r2SCAN gives the disordered fcc Ag0.917Zn0.083 alloy a mean Bader charge of Ag of -0.03 e and a mean Bader charge of Zn of 0.30 e.